First-principles data

Ta₂PtAl₅ [P4/mmm, tetragonal] was studied in PET-OMAD-S (machine-learned potential) (remark: without LO-TO splitting), where its highest optical phonon frequency at Γ equals 336 cm⁻¹. Within r2SCAN+rVV10, Al₂NP [R3m, rhombohedral] (remark: without LO-TO splitting) is found to have a highest optical phonon frequency at Γ of 664 cm⁻¹. Within DFT (LDA), MgZnSe2 [R3m] (remark: without LO-TO splitting) is found to have a highest optical phonon frequency at Γ of 303 cm⁻¹. BeZnS₂ [P3m1, trigonal] was studied in WC (remark: without LO-TO splitting), where its highest optical phonon frequency at Γ equals 564 cm⁻¹.